crystal & space group & system & functional & remark & result \\
\hline
IrCu$_{2}$Al$_{9}$ intermetallic & No. 123 & Si substitutional on Al (site 4 of 4), 1 out of 36 & r²SCAN & - & density of electronic states g(E) within roughly 0.4 eV on either side of the Fermi level 0.328 states/eV per atom \\
PdAu$_{2}$Cu$_{2}$Zn$_{2}$ intermetallic & No. 12 & Hg substitutional on Zn, 1 out of 8 & r2SCAN+SOC & - & density of electronic states g(E) within roughly 0.4 eV on either side of the Fermi level 0.297 states/eV per atom \\
Al$_{4}$CuMo$_{8}$Nb$_{2}$Pt & No. 8 & - & HSE12+SOC & - & density of electronic states g(E) within roughly 0.4 eV on either side of the Fermi level 0.371 states/eV per atom \\
Ir2PtCuAl8 & P422 & neutral Ir vacancy (next to 8 Al and 2 Pt), 24-atom cell & SCAN & - & density of electronic states g(E) within roughly 0.4 eV on either side of the Fermi level 0.382 states/eV per atom \\
Heusler Co$_{2}$GeMn & - & As substitutional on Mn, 12.5% As-doped & r2SCAN+rVV10 & - & density of electronic states g(E) within roughly 0.4 eV on either side of the Fermi level 0.332 states/eV per atom; spin polarisation near the Fermi level 56.76 %; net magnetic moment of the simulation cell (spin only) 38.2 Bohr magnetons; maximum local spin moment 3.339 Bohr magnetons \\
La8Co3Pd & R-3m & - & SOGGA & - & density of electronic states g(E) within roughly 0.4 eV on either side of the Fermi level 1.005 states/eV per atom; enthalpy of mixing ΔH$_{mix}$ from the R$\bar{3}$m end members La$_{2}$Pd and La$_{2}$Co -6.231 meV atom⁻¹ \\
Sn6TeS8 & Cm & - & rev-vdW-DF2 & - & density of electronic states g(E) within roughly 0.4 eV on either side of the Fermi level 0.386 states/eV per atom; enthalpy of mixing ΔH$_{mix}$ from the R$\bar{3}$m end members Sn$_{2}$Te$_{3}$ and Sn$_{2}$S$_{3}$ 1.386 meV atom⁻¹ \\
CuNi5Te8 & I-4m2 & neutral Ni vacancy (4-fold site), 28-atom cell & AM05 & - & density of electronic states g(E) within roughly 0.4 eV on either side of the Fermi level 0.627 states/eV per atom \\
hafnium tantalum niobium carbide Hf$_{2}$TaNb$_{3}$C$_{6}$ & No. 164 & neutral Ta-on-Hf antisite, calculated in a cell of 36 atoms & rev-vdW-DF2 & - & density of electronic states g(E) within roughly 0.4 eV on either side of the Fermi level 0.316 states/eV per atom \\
Ba$_{3}$Mg$_{2}$Al$_{7}$ intermetallic & No. 166 & - & HSE & - & density of electronic states g(E) within roughly 0.4 eV on either side of the Fermi level 0.395 states/eV per atom \\
IrNi$_{2}$CuAl$_{4}$ intermetallic & No. 25 & - & LDA & - & density of electronic states g(E) within roughly 0.4 eV on either side of the Fermi level 0.332 states/eV per atom \\
W$_{2}$Ru$_{5}$Co intermetallic & No. 38 & Mo substitutional on W (site 1 of 2), 1 out of 8 & GGA-PBEsol & - & density of electronic states g(E) within roughly 0.4 eV on either side of the Fermi level 0.914 states/eV per atom \\
tantalum titanium carbide Ta$_{4}$Ti$_{3}$C$_{7}$ & No. 160 & - & vdW-DF2 & - & density of electronic states g(E) within roughly 0.4 eV on either side of the Fermi level 0.301 states/eV per atom \\
fcc iridium & No. 225 & Y substitutional, 1 out of 27 & r²SCAN & - & density of electronic states g(E) within roughly 0.4 eV on either side of the Fermi level 0.917 states/eV per atom \\
Zr2MoAu & P4/mmm & neutral Mo vacancy, 32-atom cell & r²SCAN & - & density of electronic states g(E) within roughly 0.4 eV on either side of the Fermi level 0.755 states/eV per atom \\
alpha-SnO & P4/nmm & Sb substituting for Sn, 12.5% Sb & rev-vdW-DF2 & - & density of electronic states g(E) within roughly 0.4 eV on either side of the Fermi level 0.143 states/eV per atom \\
HfPtGa6 & R-3m & Ta substituting for Hf, 12.5% Ta & LDA & - & density of electronic states g(E) within roughly 0.4 eV on either side of the Fermi level 0.300 states/eV per atom \\
Sc$_{5}$Se$_{5}$Te & No. 2 & Cl substitutional on Se (site 3 of 3), 1 out of 15 & GGA-PBEsol & - & density of electronic states g(E) within roughly 0.4 eV on either side of the Fermi level 0.497 states/eV per atom \\
B2 RuAl & Pm-3m & Mg substituting for Al, 1 in 16 & HSE & - & density of electronic states g(E) within roughly 0.4 eV on either side of the Fermi level 0.619 states/eV per atom \\
CaRhSi & P4/nmm & As substituting for Si, 1 in 8 & BEEF-vdW & - & density of electronic states g(E) within roughly 0.4 eV on either side of the Fermi level 0.539 states/eV per atom \\
magnesium iron rhodium germanide Mg$_{2}$FeRh$_{4}$Ge & No. 123 & neutral Rh-on-Mg antisite (site 1 of 2), calculated in a cell of 32 atoms & r2SCAN+rVV10 & - & density of electronic states g(E) within roughly 0.4 eV on either side of the Fermi level 0.323 states/eV per atom; spin polarisation near the Fermi level -5.72 %; net magnetic moment of the simulation cell (spin only) 18.07 Bohr magnetons; maximum local spin moment 3.554 Bohr magnetons \\
Ag$_{2}$GeSiTe$_{4}$ & No. 42 & - & r²SCAN & - & density of electronic states g(E) within roughly 0.4 eV on either side of the Fermi level 0.076 states/eV per atom; G$_{VRH}$ 13.78 GPa; Young's modulus (Voigt–Reuss–Hill average) 36.81 GPa; Voigt-Reuss-Hill Poisson ratio ν$_{VRH}$ 0.335 \\
GeSi$_{3}$VW & No. 38 & neutral Ge-on-Si antisite (next to 3 Ge, 2 Si, 2 V and 3 W), calculated in a cell of 36 atoms & HSE & - & density of electronic states g(E) within roughly 0.4 eV on either side of the Fermi level 0.269 states/eV per atom \\
magnesium indium selenide MgIn$_{5}$Se$_{8}$ & No. 119 & - & HISS & - & density of electronic states g(E) within roughly 0.4 eV on either side of the Fermi level 0.189 states/eV per atom \\
GeLa$_{2}$Pt$_{4}$Si$_{3}$ & No. 115 & - & mBEEF & - & density of electronic states g(E) within roughly 0.4 eV on either side of the Fermi level 0.485 states/eV per atom \\
zirconium nickel silicide ZrNi$_{2}$Si$_{2}$ & No. 139 & Au substitutional on Ni, 1 out of 10 & HSE & - & density of electronic states g(E) within roughly 0.4 eV on either side of the Fermi level 0.363 states/eV per atom \\
niobium iron boride Nb$_{2}$FeB$_{2}$ & No. 127 & neutral Fe vacancy, calculated in a cell of 30 atoms & HSE & - & density of electronic states g(E) within roughly 0.4 eV on either side of the Fermi level 0.247 states/eV per atom; spin polarisation near the Fermi level -0.97 %; net magnetic moment of the simulation cell (spin only) 11.6 Bohr magnetons; maximum local spin moment 2.879 Bohr magnetons \\
BaMg$_{2}$Ag$_{4}$ intermetallic & No. 139 & - & r2SCAN+SOC & - & density of electronic states g(E) within roughly 0.4 eV on either side of the Fermi level 0.364 states/eV per atom \\
tin bismuth arsenide SnBi$_{2}$As & No. 12 & - & LDA & - & density of electronic states g(E) within roughly 0.4 eV on either side of the Fermi level 0.542 states/eV per atom \\
V$_{2}$FePt$_{6}$ intermetallic & No. 189 & neutral Pt-on-vanadium antisite, calculated in a cell of 27 atoms & GGA-PBEsol & not the ground state & density of electronic states g(E) within roughly 0.4 eV on either side of the Fermi level 0.881 states/eV per atom; spin polarisation near the Fermi level -8.10 %; maximum local spin moment 2.882 Bohr magnetons \\
TiCoPtAl & I-4m2 & - & r²SCAN & - & density of electronic states g(E) within roughly 0.4 eV on either side of the Fermi level 0.515 states/eV per atom \\
Co$_{6}$Ga$_{5}$Al intermetallic & No. 65 & - & GGA-PBEsol & - & density of electronic states g(E) within roughly 0.4 eV on either side of the Fermi level 0.592 states/eV per atom \\